## amorphous Co65Nb20Fe15
r2SCAN results
remark: a learned potential made the glass; some cells are partly ordered
mass density: 8.72 g/cc

## Ti22.3Ge11O66.7 glass
r2SCAN+rVV10 results
remark: a learned potential made the glass
mass density: 3.84 g/cc

## amorphous Hf68Ta26Zr6 oxide
r2SCAN+rVV10 results
remark: a learned potential made the glass
mass density: 8.661 g/cc
modulus of elasticity in tension: 140.177 GPa
cation coordination number (mean): 6.246
bond length (mean): 2.074 Å
formation energy relative to the pure elements: -3.525 eV per atom

## amorphous Si69Sr31 oxynitride with 30% N
r2SCAN+rVV10 results
remark: a learned potential made the glass
mass density: 3.364 g/cc
modulus of elasticity in tension: 88.573 GPa
cation coordination number (mean): 4.898
bond length (mean): 2.099 Å
formation energy relative to the pure elements: -2.513 eV per atom

## Sn25.4Zn7W2.4O65.2 glass
r2SCAN+rVV10 results
remark: a learned potential made the glass
mass density: 6.486 g/cc
modulus of elasticity in tension: 114.662 GPa
cation coordination number (mean): 5.557
bond length (mean): 2.044 Å
formation energy relative to the pure elements: -1.766 eV per atom

## Sb3Se2 glass
r2SCAN+rVV10 results
remark: a learned potential made the glass
mass density: 5.70 g/cc

## amorphous In88W12 oxide
r2SCAN+rVV10 results
remark: a learned potential made the glass
mass density: 6.987 g/cc
modulus of elasticity in tension: 97.764 GPa
cation coordination number (mean): 5.699
bond length (mean): 2.127 Å
formation energy relative to the pure elements: -1.874 eV per atom

## Si36.8B5O12.2N46 glass
r2SCAN+rVV10 results
remark: a learned potential made the glass
mass density: 2.948 g/cc
modulus of elasticity in tension: 234.155 GPa
cation coordination number (mean): 3.919
bond length (mean): 1.697 Å
formation energy relative to the pure elements: -1.376 eV per atom

## AsTeSe glass (atomic ratio As:Te:Se = 30:9:61)
r2SCAN+rVV10 results
remark: a learned potential made the glass
mass density: 4.576 g/cc
modulus of elasticity in tension: 14.626 GPa
average coordination number: 2.310
bond length (mean): 2.451 Å
formation energy relative to the pure elements: -0.003 eV per atom

## amorphous Sb33Te54Se13
r2SCAN+rVV10 results
remark: a learned potential made the glass
mass density: 5.738 g/cc
modulus of elasticity in tension: 19.582 GPa
average coordination number: 2.614
bond length (mean): 2.844 Å
formation energy relative to the pure elements: -0.024 eV per atom

## Al29.3Ba18O34.3N18.5 glass
r2SCAN+rVV10 results
remark: a learned potential made the glass
mass density: 4.310 g/cc
modulus of elasticity in tension: 88.838 GPa
cation coordination number (mean): 5.098
bond length (mean): 2.340 Å
formation energy relative to the pure elements: -2.468 eV per atom

## PTeSe glass (atomic ratio P:Te:Se = 10:64:26)
r2SCAN+rVV10 results
remark: a learned potential made the glass
mass density: 5.15 g/cc

## Hf24Al10.2Zr5.1O35.2N25.5 glass
r2SCAN+rVV10 results
remark: a learned potential made the glass
mass density: 8.024 g/cc
modulus of elasticity in tension: 166.685 GPa
cation coordination number (mean): 5.512
bond length (mean): 2.077 Å
formation energy relative to the pure elements: -2.717 eV per atom

## non-crystalline ZrIrTi (atomic ratio Zr:Ir:Ti = 60:34:6)
r2SCAN results
remark: a learned potential made the glass
mass density: 10.295 g/cc
average coordination number: 12.29
bond length (mean): 3.048 Å
formation energy relative to the pure elements: -0.631 eV per atom

## Al34La6O60 glass
r2SCAN+rVV10 results
remark: a learned potential made the glass
mass density: 3.779 g/cc
modulus of elasticity in tension: 126.972 GPa
cation coordination number (mean): 4.842
bond length (mean): 1.954 Å
formation energy relative to the pure elements: -3.316 eV per atom

## InAsTeSe glass (atomic ratio In:As:Te:Se = 8:20:26:46)
r2SCAN+rVV10 results
remark: a learned potential made the glass
mass density: 5.03 g/cc

## non-crystalline Cu3Zr
r2SCAN results
remark: a learned potential made the glass; some cells are partly ordered
mass density: 8.11 g/cc

## GeTe glass (atomic ratio Ge:Te = 35:65)
a learned potential results
mass density: 5.313 g/cc
atomic density: 29.529 atoms/nm³
average coordination number: 2.821

## Zr28Ti5.3O66.7 glass
r2SCAN+rVV10 results
remark: a learned potential made the glass
mass density: 5.261 g/cc
modulus of elasticity in tension: 132.136 GPa
cation coordination number (mean): 6.425
bond length (mean): 2.106 Å
formation energy relative to the pure elements: -3.602 eV per atom

## In24.4Si8Mg7.6O60.1 glass
r2SCAN+rVV10 results
remark: a learned potential made the glass
mass density: 5.42 g/cc

## Si20.8Al19.2O39N21 glass
r2SCAN+rVV10 results
remark: a learned potential made the glass
mass density: 2.871 g/cc
modulus of elasticity in tension: 154.327 GPa
cation coordination number (mean): 4.170
bond length (mean): 1.760 Å
formation energy relative to the pure elements: -2.327 eV per atom

## GeAsTeS glass (atomic ratio Ge:As:Te:S = 7:7:43:43)
r2SCAN+rVV10 results
remark: a learned potential made the glass
mass density: 4.26 g/cc

## Si21.3B9.7Li2.9P2.2O64 glass
r2SCAN+rVV10 results
remark: a learned potential made the glass
mass density: 2.203 g/cc
modulus of elasticity in tension: 52.230 GPa
cation coordination number (mean): 3.701
bond length (mean): 1.582 Å
formation energy relative to the pure elements: -2.793 eV per atom

## Sn15.2Al11.1Ga10.7O63 glass
r2SCAN+rVV10 results
remark: a learned potential made the glass
mass density: 5.388 g/cc
modulus of elasticity in tension: 136.840 GPa
cation coordination number (mean): 5.202
bond length (mean): 1.960 Å
formation energy relative to the pure elements: -2.211 eV per atom

## amorphous Si70P30 oxide
r2SCAN+rVV10 results
remark: a learned potential made the glass
mass density: 2.39 g/cc

## GeTe glass (atomic ratio Ge:Te = 48:52)
r2SCAN+rVV10 results
remark: a learned potential made the glass
mass density: 5.561 g/cc
modulus of elasticity in tension: 30.863 GPa
average coordination number: 2.967
bond length (mean): 2.712 Å
formation energy relative to the pure elements: 0.061 eV per atom

## In23.9Ge11.2Sn2.2O62.7 glass
r2SCAN+rVV10 results
remark: a learned potential made the glass
mass density: 6.16 g/cc

## amorphous Ti47Zn34Nb19 oxide
r2SCAN+rVV10 results
remark: a learned potential made the glass
mass density: 4.59 g/cc

## Sn20In13.9Si1.8O64.3 glass
r2SCAN+rVV10 results
remark: a learned potential made the glass
mass density: 6.47 g/cc

## non-crystalline TiZrSiB (atomic ratio Ti:Zr:Si:B = 55:23:17:5)
r2SCAN results
remark: a learned potential made the glass
mass density: 5.012 g/cc
average coordination number: 11.857
bond length (mean): 2.910 Å
formation energy relative to the pure elements: -0.256 eV per atom

## Zn25.2Ga11.7Al4.5In3.6O55 glass
r2SCAN+rVV10 results
remark: a learned potential made the glass
mass density: 5.250 g/cc
modulus of elasticity in tension: 94.882 GPa
cation coordination number (mean): 4.364
bond length (mean): 1.955 Å
formation energy relative to the pure elements: -1.872 eV per atom

## GeTeSeS glass (atomic ratio Ge:Te:Se:S = 22:5:66:7)
r2SCAN+rVV10 results
remark: a learned potential made the glass
mass density: 4.131 g/cc
modulus of elasticity in tension: 14.653 GPa
average coordination number: 2.447
bond length (mean): 2.375 Å
formation energy relative to the pure elements: -0.122 eV per atom